formula, case, functional, shortest distance from Sn to a coordinated hydroxide oxygen [angstrom], longest Sn–OH bond length [angstrom], shortest Sn–OH2 bond length [angstrom], longest Sn–OH2 bond length [angstrom]
[Sn(OH)4(H2O)2]⁰(aq), "distorted octahedral, S = 0", B3LYP-D4/C-PCM with no outer waters, 2.021, 2.033, 2.294, 2.310